Q: What does r2SCAN with HSE06 band edges give for chlorine at the oxygen position in rhombohedral Ca2Hf7O16 (R-3) (18f site at (0.01, 0.29, 0.96), most favorable growth conditions for the defect)?
A: The formation energy with Fermi level at valence band top (charge +1) is -2.20 eV and the formation energy with Fermi level at valence band top (charge -1) is 6.72 eV.